MgMnSn4 in No. 140 / r²SCAN / Mn–Sn nearest-neighbor distance: 2.90 Å / Mg–Mn nearest-neighbor distance: 2.94 Å
FeHBr4 in Cc / r²SCAN+U+rVV10 / H–Br nearest-neighbor distance: 1.63 Å / Fe–Br nearest-neighbor distance: 2.29 Å